DFT results

| formula | case | method | remark | desorption energy of the etch product [eV] |
|---|---|---|---|---|
| chlorinated monoclinic HfO2(-111), with 9.2 Cl per nm² | reaction Hf(acnac)2* + 2 Cl* → Hf vacancy + HfCl2(acnac)2(g) (acnac = 4-iminopent-2-en-2-olate) at a top Hf atom (originally bonded to 4 O and 3 Cl), 1.31 nm² cell | HSE06-D3(BJ)//r2SCAN+rVV10 | not checked against measurements; includes the strain of a crowded layer; may include a rearrangement of the surface | 2.68 |